| crystal | case | functional | remark | result |
|---|---|---|---|---|
| manganese–cobalt neutral-atom pair in isolation | lowest electronic state found, relative to the separate atoms | scalar-relativistic LDA | not checked against measurements | interaction energy at a separation of 0.6 Å 558.7 eV; interaction energy at a separation of 0.7 Å 301.0 eV; interaction energy at a separation of 0.8 Å 170.7 eV; interaction energy at a separation of 0.9 Å 97.81 eV; interaction energy at a separation of 1 Å 54.78 eV; interaction energy at a separation of 1.1 Å 29.54 eV |
| carbon–magnesium neutral-atom pair in isolation | lowest electronic state found, relative to the separate atoms | scalar-relativistic Hartree-Fock | not checked against measurements | interaction energy at a separation of 0.3 Å 811.4 eV; interaction energy at a separation of 0.35 Å 573.4 eV; interaction energy at a separation of 0.4 Å 411.2 eV; interaction energy at a separation of 0.45 Å 299.5 eV; interaction energy at a separation of 0.5 Å 221.5 eV; interaction energy at a separation of 0.6 Å 127.2 eV |
| sodium–silver neutral-atom pair in isolation | lowest electronic state found, relative to the separate atoms | scalar-relativistic Hartree-Fock | not checked against measurements | interaction energy at a separation of 1.1 Å 59.75 eV; interaction energy at a separation of 1.2 Å 38.60 eV; interaction energy at a separation of 1.3 Å 25.07 eV; interaction energy at a separation of 1.4 Å 16.42 eV; interaction energy at a separation of 1.5 Å 10.87 eV; interaction energy at a separation of 1.6 Å 7.250 eV |
| molybdenum–tantalum neutral-atom pair in isolation | lowest electronic state found, relative to the separate atoms | scalar-relativistic MP2 | not checked against measurements; lacks spin-orbit coupling, which matters here; far from CCSD(T), as second order isn't enough | interaction energy at a separation of 1.8 Å -6.902 eV |
| selenium–yttrium neutral-atom pair in isolation | lowest electronic state found, relative to the separate atoms | scalar-relativistic r2SCAN | not checked against measurements | interaction energy at a separation of 0.7 Å 645.8 eV; interaction energy at a separation of 0.8 Å 396.2 eV; interaction energy at a separation of 0.9 Å 255.7 eV; interaction energy at a separation of 1 Å 168.9 eV; interaction energy at a separation of 1.1 Å 111.9 eV; interaction energy at a separation of 1.2 Å 74.33 eV |
| an isolated pair of neutral Ne and V atoms | lowest electronic state found, relative to the separate atoms | scalar-relativistic LDA | not checked against measurements | interaction energy at a separation of 1.5 Å 4.039 eV; interaction energy at a separation of 1.6 Å 2.327 eV; interaction energy at a separation of 1.8 Å 0.700 eV; interaction energy at a separation of 2 Å 0.168 eV; interaction energy at a separation of 2.2 Å 0.014 eV; interaction energy at a separation of 2.4 Å -0.027 eV |
| hydrogen–ruthenium neutral-atom pair in isolation | lowest electronic state found, relative to the separate atoms | scalar-relativistic CCSD(T) | not checked against measurements | interaction energy at a separation of 0.05 Å 8339.8 eV; interaction energy at a separation of 0.07 Å 5216.2 eV; interaction energy at a separation of 0.1 Å 3046.9 eV; interaction energy at a separation of 0.125 Å 2109.6 eV; interaction energy at a separation of 0.15 Å 1530.1 eV; interaction energy at a separation of 0.2 Å 894.9 eV |
| rubidium–hafnium neutral-atom pair in isolation | lowest electronic state found, relative to the separate atoms | scalar-relativistic r2SCAN | not checked against measurements | interaction energy at a separation of 0.8 Å 553.7 eV; interaction energy at a separation of 0.9 Å 345.6 eV; interaction energy at a separation of 1 Å 221.2 eV |
| an isolated pair of neutral Zr and Xe atoms | lowest electronic state found, relative to the separate atoms | scalar-relativistic MP2 | not checked against measurements | interaction energy at a separation of 0.8 Å 636.0 eV; interaction energy at a separation of 0.9 Å 409.9 eV; interaction energy at a separation of 1 Å 276.1 eV; interaction energy at a separation of 1.1 Å 189.6 eV; interaction energy at a separation of 1.2 Å 131.1 eV; interaction energy at a separation of 1.3 Å 92.29 eV |
| neon–scandium neutral-atom pair in isolation | lowest electronic state found, relative to the separate atoms | scalar-relativistic ωB97M-V | not checked against measurements | interaction energy at a separation of 1.5 Å 5.780 eV; interaction energy at a separation of 1.6 Å 3.719 eV; interaction energy at a separation of 1.8 Å 1.620 eV; interaction energy at a separation of 2 Å 0.819 eV; interaction energy at a separation of 2.2 Å 0.488 eV; interaction energy at a separation of 2.4 Å 0.313 eV |
| selenium–lanthanum neutral-atom pair in isolation | lowest electronic state found, relative to the separate atoms | scalar-relativistic Hartree-Fock | not checked against measurements | interaction energy at a separation of 0.7 Å 927.2 eV; interaction energy at a separation of 0.8 Å 561.2 eV; interaction energy at a separation of 0.9 Å 355.0 eV; interaction energy at a separation of 1 Å 235.2 eV; interaction energy at a separation of 1.1 Å 160.2 eV; interaction energy at a separation of 1.2 Å 110.1 eV |
| magnesium–aluminum neutral-atom pair in isolation | lowest electronic state found, relative to the separate atoms | scalar-relativistic LDA | not checked against measurements | interaction energy at a separation of 2.4 Å -0.384 eV; interaction energy at a separation of 2.6 Å -0.656 eV |
| an isolated pair of neutral Ca and Hf atoms | lowest electronic state found, relative to the separate atoms | scalar-relativistic Hartree-Fock | not checked against measurements; lacks spin-orbit coupling, which matters here | interaction energy at a separation of 1.6 Å 16.44 eV; interaction energy at a separation of 1.8 Å 8.683 eV; interaction energy at a separation of 2 Å 4.981 eV; interaction energy at a separation of 2.2 Å 2.937 eV; interaction energy at a separation of 2.4 Å 1.627 eV; interaction energy at a separation of 2.6 Å 0.800 eV |
| an isolated pair of neutral Mg and Ni atoms | lowest electronic state found, relative to the separate atoms | scalar-relativistic MP2 | not checked against measurements; far from CCSD(T), as second order isn't enough | interaction energy at a separation of 2.2 Å -2.219 eV |
| iodine–xenon neutral-atom pair in isolation | lowest electronic state found, relative to the separate atoms | scalar-relativistic r2SCAN | not checked against measurements | interaction energy at a separation of 1.4 Å 83.19 eV; interaction energy at a separation of 1.5 Å 59.79 eV; interaction energy at a separation of 1.6 Å 42.99 eV; interaction energy at a separation of 1.8 Å 22.71 eV; interaction energy at a separation of 2 Å 11.79 eV; interaction energy at a separation of 2.2 Å 5.996 eV |
| magnesium–rubidium neutral-atom pair in isolation | lowest electronic state found, relative to the separate atoms | scalar-relativistic MP2 | not checked against measurements | interaction energy at a separation of 0.3 Å 3465.5 eV; interaction energy at a separation of 0.35 Å 2362.6 eV; interaction energy at a separation of 0.4 Å 1679.7 eV; interaction energy at a separation of 0.45 Å 1239.1 eV; interaction energy at a separation of 0.5 Å 937.3 eV; interaction energy at a separation of 0.6 Å 542.6 eV |
| cobalt–technetium neutral-atom pair in isolation | lowest electronic state found, relative to the separate atoms | scalar-relativistic LDA | not checked against measurements | interaction energy at a separation of 2 Å -4.302 eV |
| an isolated pair of neutral Ag and Ta atoms | lowest electronic state found, relative to the separate atoms | scalar-relativistic MP2 | not checked against measurements | interaction energy at a separation of 0.9 Å 394.8 eV; interaction energy at a separation of 1 Å 240.2 eV |
| vanadium–iridium neutral-atom pair in isolation | lowest electronic state found, relative to the separate atoms | scalar-relativistic CCSD(T) | not checked against measurements | interaction energy at a separation of 0.9 Å 225.1 eV |
| scandium–yttrium neutral-atom pair in isolation | lowest electronic state found, relative to the separate atoms | scalar-relativistic r2SCAN | not checked against measurements | interaction energy at a separation of 1.2 Å 55.34 eV; interaction energy at a separation of 1.3 Å 36.44 eV; interaction energy at a separation of 1.4 Å 23.85 eV; interaction energy at a separation of 1.5 Å 15.36 eV; interaction energy at a separation of 1.6 Å 9.685 eV; interaction energy at a separation of 1.8 Å 3.350 eV |
| carbon–barium neutral-atom pair in isolation | lowest electronic state found, relative to the separate atoms | scalar-relativistic PBE0 | not checked against measurements | interaction energy at a separation of 0.45 Å 940.3 eV; interaction energy at a separation of 0.5 Å 698.5 eV; interaction energy at a separation of 0.6 Å 401.4 eV; interaction energy at a separation of 0.7 Å 244.7 eV; interaction energy at a separation of 0.8 Å 155.4 eV; interaction energy at a separation of 0.9 Å 99.47 eV |
| hydrogen–selenium neutral-atom pair in isolation | lowest electronic state found, relative to the separate atoms | scalar-relativistic Hartree-Fock | not checked against measurements | interaction energy at a separation of 1.2 Å -1.052 eV |
| an isolated pair of neutral Y and I atoms | lowest electronic state found, relative to the separate atoms | scalar-relativistic ωB97M-V | not checked against measurements | interaction energy at a separation of 2.4 Å -2.910 eV |
| antimony–barium neutral-atom pair in isolation | lowest electronic state found, relative to the separate atoms | scalar-relativistic LDA | not checked against measurements | interaction energy at a separation of 2.4 Å -0.872 eV; interaction energy at a separation of 2.6 Å -1.872 eV |
| titanium–rubidium neutral-atom pair in isolation | lowest electronic state found, relative to the separate atoms | scalar-relativistic ωB97M-V | not checked against measurements | interaction energy at a separation of 2 Å 3.065 eV; interaction energy at a separation of 2.2 Å 1.512 eV; interaction energy at a separation of 2.4 Å 0.721 eV; interaction energy at a separation of 2.6 Å 0.254 eV; interaction energy at a separation of 2.8 Å -0.042 eV |
| phosphorus–tungsten neutral-atom pair in isolation | lowest electronic state found, relative to the separate atoms | scalar-relativistic LDA | not checked against measurements | interaction energy at a separation of 0.6 Å 841.8 eV; interaction energy at a separation of 0.7 Å 494.4 eV; interaction energy at a separation of 0.8 Å 303.7 eV |
| hydrogen–manganese neutral-atom pair in isolation | lowest electronic state found, relative to the separate atoms | scalar-relativistic CCSD(T) | not checked against measurements | interaction energy at a separation of 0.05 Å 5047.7 eV; interaction energy at a separation of 0.07 Å 3203.9 eV; interaction energy at a separation of 0.1 Å 1902.8 eV; interaction energy at a separation of 0.125 Å 1346.3 eV; interaction energy at a separation of 0.15 Å 1002.8 eV; interaction energy at a separation of 0.2 Å 608.9 eV |
| an isolated pair of neutral Cd and Hf atoms | lowest electronic state found, relative to the separate atoms | scalar-relativistic PBE0 | not checked against measurements; lacks spin-orbit coupling, which matters here | interaction energy at a separation of 1.1 Å 160.7 eV; interaction energy at a separation of 1.2 Å 104.9 eV; interaction energy at a separation of 1.3 Å 69.46 eV; interaction energy at a separation of 1.4 Å 46.45 eV; interaction energy at a separation of 1.5 Å 31.41 eV; interaction energy at a separation of 1.6 Å 21.46 eV |
| an isolated pair of neutral Sc and W atoms | lowest electronic state found, relative to the separate atoms | scalar-relativistic r2SCAN | not checked against measurements | interaction energy at a separation of 0.7 Å 631.6 eV; interaction energy at a separation of 0.8 Å 368.0 eV; interaction energy at a separation of 0.9 Å 219.0 eV |
| titanium–germanium neutral-atom pair in isolation | lowest electronic state found, relative to the separate atoms | scalar-relativistic MP2 | not checked against measurements | interaction energy at a separation of 0.6 Å 658.7 eV; interaction energy at a separation of 0.7 Å 391.5 eV; interaction energy at a separation of 0.8 Å 247.6 eV; interaction energy at a separation of 0.9 Å 158.7 eV; interaction energy at a separation of 1 Å 101.6 eV; interaction energy at a separation of 1.1 Å 64.77 eV |
| krypton–tellurium neutral-atom pair in isolation | lowest electronic state found, relative to the separate atoms | scalar-relativistic r2SCAN | not checked against measurements | interaction energy at a separation of 1.3 Å 75.44 eV; interaction energy at a separation of 1.4 Å 52.15 eV; interaction energy at a separation of 1.5 Å 35.92 eV; interaction energy at a separation of 1.6 Å 24.65 eV; interaction energy at a separation of 1.8 Å 11.55 eV; interaction energy at a separation of 2 Å 5.465 eV |
| helium–rhodium neutral-atom pair in isolation | lowest electronic state found, relative to the separate atoms | scalar-relativistic CCSD(T) | not checked against measurements | interaction energy at a separation of 0.3 Å 799.7 eV; interaction energy at a separation of 0.35 Å 557.6 eV; interaction energy at a separation of 0.4 Å 393.7 eV; interaction energy at a separation of 0.45 Å 281.7 eV; interaction energy at a separation of 0.5 Å 204.7 eV; interaction energy at a separation of 0.6 Å 113.0 eV |